hydroxylated α-cristobalite SiO2(101) (single silanols, 4.9 OH/nm²), reaction O-Ti(OEt)3* + H2O → O-Ti(OH)(OEt)2* + EtOH (co-reactant's ligand exchange; following O-H* + Ti(OEt)4 → O-Ti(OEt)3* + EtOH; the grafted Ti is bonded to one O of the surface), 1.63 nm² cell by r2SCAN+rVV10 -> TS bond length of the new Ti-O bond 2.08 Å, H-O distance at the transition state (a bond that the reaction forms, shorter of two) 1.18 Å, H-O distance at the transition state (a bond that the reaction forms, longer of two) 1.47 Å, transition-state O-H bond length, shorter of the two bonds broken 1.03 Å, interatomic O-H distance at the TS for the longer of two bonds that break 1.23 Å, TS bond length of the scissile Ti-O bond 2.08 Å